Ta₃Hg₂S₆ (Amm2)
functional: r2SCAN+rVV10
density: 7.46 g/cm3
ΔE vs. competing phases: 35 meV atom⁻¹
cohesive energy per atom: 5.05 eV atom⁻¹
total density of states (TDOS) at E_F: 0.48 per eV per atom

Ta₂Hf (P3̄m1)
functional: r2SCAN
density: 15.50 g/cm3
ΔE vs. competing phases: 99 meV atom⁻¹
cohesive energy per atom: 7.33 eV atom⁻¹
total density of states (TDOS) at E_F: 1.35 per eV per atom

ZnAg₂TeI₂ (P3m1)
functional: r2SCAN+rVV10
density: 5.73 g/cm3
ΔE vs. competing phases: 54 meV atom⁻¹
cohesive energy per atom: 2.56 eV atom⁻¹

cesium osmiamate (C2/m)
functional: PBE
density: 4.66 g/cm3
ΔE vs. competing phases: 62 meV atom⁻¹
cohesive energy per atom: 4.98 eV atom⁻¹

chloromagnesite (magnesium chloride)
functional: r2SCAN+rVV10
density: 2.38 g/cm3
ΔE vs. competing phases: -1445 meV atom⁻¹
cohesive energy per atom: 3.71 eV atom⁻¹
experiment: density = 2.333 g/cm³ (hexagonal, calculated from X-ray cell), cohesive energy = 247 kcal/mol (total bonding energy per mole of formula units)

KCu3Te3 (Pm-3n)
functional: r2SCAN+rVV10
density: 5.44 g/cm3
ΔE vs. competing phases: 51 meV atom⁻¹
cohesive energy per atom: 3.30 eV atom⁻¹
total density of states (TDOS) at E_F: 0.56 per eV per atom

Se₅S (C2/c)
functional: rev-vdW-DF2
density: 4.83 g/cm3
ΔE vs. competing phases: 65 meV atom⁻¹

FeAgLi₂F₆ (R3)
functional: r2SCAN+U
density: 4.22 g/cm3
ΔE vs. competing phases: 32 meV atom⁻¹